DFT results

Task: estimate the r2SCAN+rVV10 result for the (100) surface of LaAuBi2 (space group P4/nmm) (ending in LaAuBi2 over LaAuBi2).
Answer: surface formation energy 0.89 J m⁻²

Task: estimate the r2SCAN+rVV10 result for a (112̄0)-oriented MgCdTeSe surface (space group R3m) (outermost layer MgCdTeSe, subsurface MgCdTeSe).
Answer: scalar surface stress ½ Tr f (positive if tensile) 0.3 N/m

Task: estimate the r2SCAN with HSE06 band edges result for the Sc_Be defect in BeCN₂ (space group I4̄2d).
Answer: zero-phonon line (ZPL) for hole capture at q = -1 3.51 eV, E_rel (h⁺ capture at q = -1) 1.25 eV, ⟨ħω⟩ (h⁺ capture, initial q = -1) 104 meV, lower bound on the Huang–Rhys factor S for hole capture in charge state -1 12.0, classical hole capture barrier from the configuration coordinate diagram (initial charge -1) 1.02 eV and luminescence peak if a centre of charge -1 captures a hole radiatively 2.26 eV

Task: estimate the r2SCAN+rVV10 with HSE06 band edges result for interstitial Se in Al4SnSe7 (space group Pc).
Answer: (+2/0) charge transition level above the VBM 0.66 eV, (+2/0) charge transition level below the CBM 2.55 eV, (−1/−2) charge transition level above the VBM 2.20 eV and (−1/−2) charge transition level below the CBM 1.01 eV